DFT results

optB86b-vdW on r2SCAN geometries run on RhAl in Pm-3m, vacancy-assisted tantalum migration, on Rh's site, paired with a vacancy of Rh, rich limits set by the pure elements or spontaneous vacancies, ignoring other compounds (remark: the same calculation in r2SCAN missed its lab check; an upper bound; diffusion in real samples may be far faster) finished: Q with thermal equilibrium vacancies (Rh-rich limit) = 5.00 eV, Q with thermal equilibrium vacancies (Al-rich limit) = 3.27 eV
optB86b-vdW on r2SCAN geometries run on AuAl2 in Fm-3m, vacancy-assisted cobalt migration, on Al's site, paired with a vacancy of Al, rich limits set by the pure elements or spontaneous vacancies, ignoring other compounds (remark: the same calculation in r2SCAN missed its lab check; diffusion in real samples may be far faster) finished: Q with thermal equilibrium vacancies (Au-rich limit) = 1.77 eV, Q with thermal equilibrium vacancies (Al-rich limit) = 2.43 eV
RPBE on r2SCAN geometries run on Mo3Si in Pm-3n, vacancy-assisted tungsten migration, on Mo's site, paired with a vacancy of Mo, rich limits set by the pure elements or spontaneous vacancies, ignoring other compounds (remark: the same calculation in r2SCAN missed its lab check; an upper bound; diffusion in real samples may be far faster) finished: Q with thermal equilibrium vacancies (Mo-rich limit) = 5.00 eV, Q with thermal equilibrium vacancies (Si-rich limit) = 4.59 eV
DFT (r2SCAN) run on WC in P-6m2, vacancy-assisted chromium migration, on W's site, paired with a vacancy of W, rich limits set by the pure elements or spontaneous vacancies, ignoring other compounds (remark: this method missed its lab check; diffusion in real samples may be far faster) finished: Q with thermal equilibrium vacancies (W-rich limit) = 10.13 eV, Q with thermal equilibrium vacancies (C-rich limit) = 9.67 eV
DFT (r2SCAN) run on Nb in Im-3m, vacancy-assisted antimony migration, on Nb's site, paired with a vacancy of Nb (remark: this method missed its lab check on differences between solutes) finished: diffusion activation energy at the equilibrium vacancy concentration = 3.17 eV, diffusion activation energy at constant vacancy concentration = 0.38 eV
DFT (r2SCAN) run on TaN in P-6m2, vacancy-assisted antimony migration, on Ta's site, paired with a vacancy of Ta, rich limits set by the pure elements or spontaneous vacancies, ignoring other compounds (remark: this method missed its lab check; diffusion in real samples may be far faster) finished: Q with thermal equilibrium vacancies (Ta-rich limit) = 6.94 eV, Q with thermal equilibrium vacancies (N-rich limit) = 4.28 eV
RPBE on r2SCAN geometries run on ZrB2 in P6/mmm, Rh migration by the vacancy mechanism, on Zr's site, paired with a vacancy of Zr, rich limits set by the pure elements or spontaneous vacancies, ignoring other compounds (remark: the same calculation in r2SCAN missed its lab check; may not be converged with the cell's size; diffusion in real samples may be far faster) finished: Q with thermal equilibrium vacancies (Zr-rich limit) = 9.13 eV, Q with thermal equilibrium vacancies (B-rich limit) = 6.14 eV
optB86b-vdW on r2SCAN geometries run on TiSi2 in Cmcm, vacancy-assisted germanium migration, on Si's site, paired with a vacancy of Si, axes a < c < b, rich limits set by the pure elements or spontaneous vacancies, ignoring other compounds (remark: the same calculation in r2SCAN missed its lab check; diffusion in real samples may be far faster) finished: Q with thermal equilibrium vacancies (Ti-rich limit) = 0.67 eV, Q with thermal equilibrium vacancies (Si-rich limit) = 1.52 eV
DFT (r2SCAN) run on HfB2 in P6/mmm, Zn migration by the vacancy mechanism, on Hf's site, paired with a vacancy of Hf, rich limits set by the pure elements or spontaneous vacancies, ignoring other compounds (remark: this method missed its lab check; may not be converged with the cell's size; an upper bound; diffusion in real samples may be far faster) finished: Q with thermal equilibrium vacancies (Hf-rich limit) = 9.72 eV, Q with thermal equilibrium vacancies (B-rich limit) = 6.51 eV
DFT (r2SCAN) run on Os in P6_3/mmc, vacancy-assisted tin migration, on Os's site, paired with a vacancy of Os (remark: this method missed its lab check on differences between solutes) finished: diffusion activation energy at the equilibrium vacancy concentration = 5.83 eV, diffusion activation energy at constant vacancy concentration = 2.56 eV
RPBE on r2SCAN geometries run on TiC in Fm-3m, In migration by the vacancy mechanism, on C's site, paired with a vacancy of C, rich limits set by the pure elements or spontaneous vacancies, ignoring other compounds (remark: the same calculation in r2SCAN missed its lab check; diffusion in real samples may be far faster) finished: Q with thermal equilibrium vacancies (Ti-rich limit) = 2.73 eV, Q with thermal equilibrium vacancies (C-rich limit) = 3.23 eV
DFT (r2SCAN) run on Mo2C in Pbcn, vacancy-assisted titanium migration, on Mo's site, paired with a vacancy of Mo, axes a < c < b, rich limits set by the pure elements or spontaneous vacancies, ignoring other compounds (remark: this method missed its lab check; diffusion in real samples may be far faster) finished: Q with thermal equilibrium vacancies (Mo-rich limit) = 5.17 eV, Q with thermal equilibrium vacancies (C-rich limit) = 4.92 eV
optB86b-vdW on r2SCAN geometries run on Au in Fm-3m, vacancy-assisted scandium migration, on Au's site, paired with a vacancy of Au (remark: the same calculation in r2SCAN missed its lab check on differences between solutes) finished: diffusion activation energy at the equilibrium vacancy concentration = 1.55 eV, diffusion activation energy at constant vacancy concentration = 0.94 eV
RPBE on r2SCAN geometries run on Ti2AlN in P6_3/mmc, vacancy-assisted osmium migration, on Al's site, paired with a vacancy of Al (remark: the same calculation in r2SCAN missed its lab check; diffusion in real samples may be far faster) finished: activation energy of diffusion with equilibrium vacancies, referenced to bulk Al = 3.86 eV
PBEsol on r2SCAN geometries run on Ni2Si in Pnma, vacancy-assisted antimony migration, starting from Sb on Ni's site and a vacancy of Ni, whose lowest pair has Sb moved to Si's site, axes b < a < c, rich limits set by the pure elements or spontaneous vacancies, ignoring other compounds (remark: the same calculation in r2SCAN missed its lab check; an upper bound; diffusion in real samples may be far faster) finished: Q with thermal equilibrium vacancies (Ni-rich limit) = 2.19 eV, Q with thermal equilibrium vacancies (Si-rich limit) = 1.25 eV
optB86b-vdW on r2SCAN geometries run on NiSi2 in Fm-3m, vacancy-assisted iron migration, on Ni's site, paired with a vacancy of Ni, rich limits set by the pure elements or spontaneous vacancies, ignoring other compounds (remark: the same calculation in r2SCAN missed its lab check; diffusion in real samples may be far faster) finished: Q with thermal equilibrium vacancies (Ni-rich limit) = 6.36 eV, Q with thermal equilibrium vacancies (Si-rich limit) = 5.38 eV
RPBE on r2SCAN geometries run on CuAl2 in I4/mcm, vacancy-assisted niobium migration, on Al's site, paired with a vacancy of Al, rich limits set by the pure elements or spontaneous vacancies, ignoring other compounds (remark: the same calculation in r2SCAN missed its lab check; diffusion in real samples may be far faster) finished: Q with thermal equilibrium vacancies (Cu-rich limit) = 1.78 eV, Q with thermal equilibrium vacancies (Al-rich limit) = 2.00 eV
optB86b-vdW on r2SCAN geometries run on NbN in P-6m2, vacancy-assisted calcium migration, on Nb's site, paired with a vacancy of Nb, rich limits set by the pure elements or spontaneous vacancies, ignoring other compounds (remark: the same calculation in r2SCAN missed its lab check; a structure wasn't relaxed in its final electronic state; diffusion in real samples may be far faster) finished: Q with thermal equilibrium vacancies (Nb-rich limit) = 6.07 eV, Q with thermal equilibrium vacancies (N-rich limit) = 3.40 eV
DFT (r2SCAN) run on TaSi2 in P6_222, vacancy-assisted scandium migration, on Ta's site, paired with a vacancy of Ta, rich limits set by the pure elements or spontaneous vacancies, ignoring other compounds (remark: this method missed its lab check; an upper bound; diffusion in real samples may be far faster) finished: Q with thermal equilibrium vacancies (Ta-rich limit) = 9.11 eV, Q with thermal equilibrium vacancies (Si-rich limit) = 7.73 eV
PBEsol on r2SCAN geometries run on W in Im-3m, vacancy-assisted antimony migration, on W's site, paired with a vacancy of W (remark: the same calculation in r2SCAN missed its lab check on differences between solutes) finished: diffusion activation energy at the equilibrium vacancy concentration = 4.84 eV, diffusion activation energy at constant vacancy concentration = 1.42 eV
optB86b-vdW on r2SCAN geometries run on TiB2 in P6/mmm, vacancy-assisted iridium migration, on Ti's site, paired with a vacancy of Ti, rich limits set by the pure elements or spontaneous vacancies, ignoring other compounds (remark: the same calculation in r2SCAN missed its lab check; may not be converged with the cell's size; diffusion in real samples may be far faster) finished: Q with thermal equilibrium vacancies (Ti-rich limit) = 9.94 eV, Q with thermal equilibrium vacancies (B-rich limit) = 6.65 eV
RPBE on r2SCAN geometries run on Ta2AlC in P63/mmc, Ge migration by the vacancy mechanism, on Al's site, paired with a vacancy of Al (remark: the same calculation in r2SCAN missed its lab check; diffusion in real samples may be far faster) finished: activation energy of diffusion with equilibrium vacancies, referenced to bulk Al = 3.19 eV
RPBE on r2SCAN geometries run on ScAl in Pm-3m, vacancy-assisted vanadium migration, on Sc's site, paired with a vacancy of Sc, rich limits set by the pure elements or spontaneous vacancies, ignoring other compounds (remark: the same calculation in r2SCAN missed its lab check; the whole cell distorts, so it may depend on the cell's size; an upper bound; diffusion in real samples may be far faster) finished: Q with thermal equilibrium vacancies (Sc-rich limit) = 2.20 eV, Q with thermal equilibrium vacancies (Al-rich limit) = 1.34 eV
optB86b-vdW on r2SCAN geometries run on MoN in Pnma, vacancy-assisted sodium migration, on Mo's site, paired with a vacancy of Mo, axes b < c < a, rich limits set by the pure elements or spontaneous vacancies, ignoring other compounds (remark: the same calculation in r2SCAN missed its lab check; the perfect host can distort, which makes this less sure; a structure wasn't relaxed in its final electronic state; diffusion in real samples may be far faster) finished: Q with thermal equilibrium vacancies (Mo-rich limit) = 3.79 eV, Q with thermal equilibrium vacancies (N-rich limit) = 2.72 eV
DFT (r2SCAN) run on Ag in Fm-3m, vacancy-assisted ruthenium migration, on Ag's site, paired with a vacancy of Ag (remark: this method missed its lab check on differences between solutes) finished: diffusion activation energy at the equilibrium vacancy concentration = 1.91 eV, diffusion activation energy at constant vacancy concentration = 1.07 eV
PBEsol on r2SCAN geometries run on NbSi2 in P6_222, vacancy-assisted titanium migration, on Nb's site, paired with a vacancy of Nb, rich limits set by the pure elements or spontaneous vacancies, ignoring other compounds (remark: the same calculation in r2SCAN missed its lab check; an upper bound; diffusion in real samples may be far faster) finished: Q with thermal equilibrium vacancies (Nb-rich limit) = 8.60 eV, Q with thermal equilibrium vacancies (Si-rich limit) = 6.62 eV
PBEsol on r2SCAN geometries run on Ni3Si in Pm-3m, vacancy-assisted zirconium migration, on Ni's site, paired with a vacancy of Ni, rich limits set by the pure elements or spontaneous vacancies, ignoring other compounds (remark: the same calculation in r2SCAN missed its lab check; diffusion in real samples may be far faster) finished: Q with thermal equilibrium vacancies (Ni-rich limit) = 2.37 eV, Q with thermal equilibrium vacancies (Si-rich limit) = 1.66 eV
RPBE on r2SCAN geometries run on Ru2Al3 in I4/mmm, vacancy-assisted potassium migration, on Al's site, paired with a vacancy of Al, rich limits set by the pure elements or spontaneous vacancies, ignoring other compounds (remark: the same calculation in r2SCAN missed its lab check; an upper bound; diffusion in real samples may be far faster) finished: Q with thermal equilibrium vacancies (Ru-rich limit) = 2.65 eV, Q with thermal equilibrium vacancies (Al-rich limit) = 3.78 eV